At the HSE06 with spin–orbit coupling level, p-type conduction in double perovskite Cs₂KBiF₆ shows a Seebeck coefficient at 900 K (doping 1e+18 per cm³) of 788 μV/K, a Seebeck coefficient at 900 K (doping 1e+19 per cm³) of 590 μV/K, a Seebeck coefficient at 900 K (doping 1e+20 per cm³) of 390 μV/K and a Seebeck coefficient at 900 K (doping 1e+21 per cm³) of 186 μV/K.
At the r²SCAN with spin–orbit coupling level, p-type conduction in Na₂GeS₃ (space group P2₁/c, no. 14) shows a Seebeck coefficient at 900 K (doping 1e+18 per cm³) of 718 μV/K, a Seebeck coefficient at 900 K (doping 1e+19 per cm³) of 520 μV/K, a Seebeck coefficient at 900 K (doping 1e+20 per cm³) of 325 μV/K and a Seebeck coefficient at 900 K (doping 1e+21 per cm³) of 148 μV/K.
At the r²SCAN with spin–orbit coupling level, p-type conduction in TaVO₅ (space group P2₁/c, no. 14) shows a Seebeck coefficient at 900 K (doping 1e+18 per cm³) of 788 μV/K, a Seebeck coefficient at 900 K (doping 1e+19 per cm³) of 590 μV/K, a Seebeck coefficient at 900 K (doping 1e+20 per cm³) of 391 μV/K and a Seebeck coefficient at 900 K (doping 1e+21 per cm³) of 192 μV/K.
At the r²SCAN with spin–orbit coupling level, free carriers (electrons) in Cu₂CdGeTe₃Se (space group Cm, no. 8) (remark: The undoped crystal's own electrons and holes change the coefficient by 10 μV/K or more up to 10¹⁹ per cm³ at 300 K, up to 10¹⁹ at 600 K and up to 10²⁰ at 900 K, and the second set's often at heavier doping and lower temperature too. Those values hang on the gap, and on giving electrons and holes the same relaxation time. r2SCAN usually makes a gap too narrow. HSE06 gives these bands a gap of 0.52 eV) shows a Seebeck coefficient at 900 K (doping 1e+18 per cm³) of -43 μV/K, a Seebeck coefficient at 900 K (doping 1e+19 per cm³) of -68 μV/K and a Seebeck coefficient at 900 K (doping 1e+20 per cm³) of -132 μV/K.
At the HSE06 with spin–orbit coupling level, free carriers (electrons) in K₂ZnSb(SH)S₃ (space group P1̄, no. 2) shows a Seebeck coefficient at 900 K (doping 1e+18 per cm³) of -726 μV/K, a Seebeck coefficient at 900 K (doping 1e+19 per cm³) of -527 μV/K, a Seebeck coefficient at 900 K (doping 1e+20 per cm³) of -331 μV/K and a Seebeck coefficient at 900 K (doping 1e+21 per cm³) of -145 μV/K.
At the r²SCAN with spin–orbit coupling level, p-type conduction in orthorhombic BiTaO₄ shows a Seebeck coefficient at 900 K (doping 1e+18 per cm³) of 794 μV/K, a Seebeck coefficient at 900 K (doping 1e+19 per cm³) of 596 μV/K, a Seebeck coefficient at 900 K (doping 1e+20 per cm³) of 397 μV/K and a Seebeck coefficient at 900 K (doping 1e+21 per cm³) of 200 μV/K.
According to r²SCAN with spin–orbit coupling, p-type conduction in Ag₂Ti₄O₉ (space group C2/m, no. 12) has a Seebeck coefficient at 900 K (doping 1e+18 per cm³) of 760 μV/K, a Seebeck coefficient at 900 K (doping 1e+19 per cm³) of 562 μV/K, a Seebeck coefficient at 900 K (doping 1e+20 per cm³) of 362 μV/K and a Seebeck coefficient at 900 K (doping 1e+21 per cm³) of 157 μV/K.
At the DFT-HSE06 level, free carriers (electrons) in half-Heusler HoPdBi shows a Seebeck coefficient at 900 K (doping 1e+18 per cm³) of 27 μV/K, a Seebeck coefficient at 900 K (doping 1e+19 per cm³) of -39 μV/K, a Seebeck coefficient at 900 K (doping 1e+20 per cm³) of -254 μV/K and a Seebeck coefficient at 900 K (doping 1e+21 per cm³) of -122 μV/K.
At the HSE06 with spin–orbit coupling level, free carriers (electrons) in Rb₄CaBr₆ (space group R3̄c, no. 167) shows a Seebeck coefficient at 900 K (doping 1e+18 per cm³) of -508 μV/K, a Seebeck coefficient at 900 K (doping 1e+19 per cm³) of -312 μV/K and a Seebeck coefficient at 900 K (doping 1e+20 per cm³) of -136 μV/K.
According to r²SCAN with spin–orbit coupling, free carriers (electrons) in Y₂Hf₂O₅S₂ (space group I4/mmm, no. 139) has a Seebeck coefficient at 900 K (doping 1e+18 per cm³) of -604 μV/K, a Seebeck coefficient at 900 K (doping 1e+19 per cm³) of -406 μV/K, a Seebeck coefficient at 900 K (doping 1e+20 per cm³) of -217 μV/K and a Seebeck coefficient at 900 K (doping 1e+21 per cm³) of -85 μV/K.
At the HSE06 with spin–orbit coupling level, p-type conduction in Ba₂SeO₅ (space group I4mm, no. 107) (remark: The holes are so heavy that they may hop rather than move in bands, which the calculation assumes) shows a Seebeck coefficient at 900 K (doping 1e+18 per cm³) of 824 μV/K, a Seebeck coefficient at 900 K (doping 1e+19 per cm³) of 626 μV/K, a Seebeck coefficient at 900 K (doping 1e+20 per cm³) of 427 μV/K and a Seebeck coefficient at 900 K (doping 1e+21 per cm³) of 227 μV/K.
At the r²SCAN with spin–orbit coupling level, p-type conduction in BaMg(CO₃)₂ (space group R3̄m, no. 166) shows a Seebeck coefficient at 900 K (doping 1e+18 per cm³) of 746 μV/K, a Seebeck coefficient at 900 K (doping 1e+19 per cm³) of 548 μV/K, a Seebeck coefficient at 900 K (doping 1e+20 per cm³) of 351 μV/K and a Seebeck coefficient at 900 K (doping 1e+21 per cm³) of 167 μV/K.